Computed values

- CrFeIr2 (Pmmm, no. 47): MACE-MPA-0 (machine-learned potential) E_f -0.1 eV per atom
- Sr3MnN3 (P6_3/m, no. 176), under biaxial strain of -0.5% in the (0001) plane: HSE largest atomic spin magnetic moment 1.857 μ_B
- Zr4MnPd3 (P4/mmm, no. 123): HISS computed bandgap energy 0.0 eV
- Ba3RhC3N3 (P63/m), +1.6% uniaxial strain along [11-20], other dimensions held: r²SCAN average nearest-neighbor distance ⟨dNN⟩ 1.767 Å, d_min(Ba–first shell) 2.783 Å, longest Ba bond length in the first coordination shell 3.608 Å
- BeGa2SiN4 (I-42m, no. 121): LDA effective mass of electrons 0.41 m_0
- Zr4AlIn (Pm): LDA density of states N(E) averaged over approximately EF ± 0.4 eV 0.982 states/eV per atom
- Sr8AuN4 (R-3m), +2.4% shear strain between [11-20] and [0001]: GGA-PBEsol density of states N(E) averaged over approximately EF ± 0.4 eV 0.273 states/eV per atom, energy difference ΔE with respect to the unstrained lattice 0.418 meV atom⁻¹, shearing stress 0.203 GPa
- Cu2CdHfSe4 (I-42m, no. 121), uniaxially strained by -0.5% along [001]: GGA-PBEsol computed bandgap energy 0.9 eV